DFT-LDA gives rhombohedral germanium monoselenide a shear modulus (Hill average) of 35.81 GPa, a Young's modulus (Hill average) of 87.89 GPa, an elastic constant C11 of 123.6 GPa, an elastic constant C12 of 27.17 GPa and an elastic constant C13 of 34.87 GPa.